DFT results

With PBEsol, we obtain for B at the Σ7 (0001) twist grain boundary in hcp Ru (A = 1.33 nm² per solute) (remark: the same calculation in r2SCAN missed its lab check) a solute binding energy at the most stable site relative to an interstitial site in bulk Ru, negative if bound of -1.35 eV.
Calculations on the reaction Hf(MeCp)2Me(OMe) → Hf(MeCp)2(OMe)* + Me* (Hf(MeCp)2Me(OMe) = methoxo(methyl)bis(methylcyclopentadienyl)hafnium) at a full inhibitor layer of pyridine (bound by pyridine → C5H4N* + ½ H2; 4.7 per nm²), less one molecule per cell, on clean Cu(111) surface (in-plane cell area 1.48 nm²) with optB88-vdW//r2SCAN+rVV10 (remark: not checked against measurements; a product has no bond to the surface, and might desorb) yield a reaction energy from the separated reactants to the adsorbed products of 0.33 eV.
Calculations on GaMe3 adsorbed on Si(111), with one CH3 on each top Si atom (not dissociated, surface concentration 0.87E14 cm-2) with r2SCAN+rVV10 yield a minimum nonbonded Ga(ads)···C(surf) distance of 3.03 Å.
Calculations on F on O's site in amorphous InGaZnO4 of low density (4.75 g/cm³) (at an O site originally bonded to Ga at 1.83 Å, In at 2.10 Å, In at 2.21 Å, Fermi level at the conduction band minimum, against ½F2 and ½O2) with r²SCAN (remark: a learned potential made the glass; not checked against measurements; one site in one model; includes a lasting rearrangement of the glass) yield a formation energy in charge state -1 of 0.19 eV.
Calculations on a Zn atom (bonded to 4 O; 3.71 Å from the defect) at an O vacancy holding one H (charge +1; as H on metal; the missing O was bonded to 1 Ga and 2 Zn; nearest metals Zn at 1.7 Å, Zn at 1.8 Å, Ga at 2.6 Å, Zn at 3.1 Å and Ga at 3.2 Å) in amorphous In-Ga-Zn oxide (In:Ga:Zn = 1:1:2) with HSE06 on r2SCAN geometries (remark: such values missed their lab check; a learned potential made the glass) yield a ⁶⁷Zn quadrupole coupling C_Q (eQV_zz/h) of 29.2 MHz.
With LAK on r2SCAN geometries, we obtain for an O atom (bonded to 3 Ga; 3.11 Å from the defect) at an O vacancy holding two H (charge +2; as one H on metal and a hydroxyl; the missing O was bonded to 3 Ga; nearest metals Ga at 1.8 Å, Ga at 1.8 Å, Ga at 2.6 Å, Ga at 3.1 Å and Ga at 3.5 Å) in amorphous Ga2O3 (remark: such values missed their lab check; a learned potential made the glass) a ¹⁷O C_Q of 4.83 MHz.
With r2SCAN+rVV10, we obtain for the reaction Ru(tmm)(CO)3 → Ru(tmm)(CO)2* + CO (Ru(tmm)(CO)3 = tricarbonyl(trimethylenemethane)ruthenium) at a full inhibitor layer of acetic acid (bound by AcOH + OH* → C2H3O2* + H2O; 3.9 per nm²), less one molecule per cell, on amorphous Ta2O5 with 4.7 OH per nm² (1.27 nm² cell) (remark: not checked against measurements; one patch of a glass that a learned potential made; other bonds change too; the slab has a lower form) a reaction energy from the separated reactants to the adsorbed products of 0.42 eV and a ΔEr for non-interacting reactants going to non-interacting products of 0.57 eV.
With r2SCAN+rVV10, we obtain for the reaction Si-H* + SiMe3(NMe2) → Si-SiMe3* + HNMe2 (SiMe3(NMe2) = (dimethylamino)trimethylsilane) on Si0.5Ge0.5(100)-(2×1) slab with one H adsorbed on each atom of the surface dimers (in-plane cell area 1.22 nm²) (remark: this method missed its lab check on barriers; one random arrangement of the alloy) an activation energy Ea referenced to the adsorbed state of 1.19 eV and a transition-state energy relative to the separated reactants of 0.73 eV.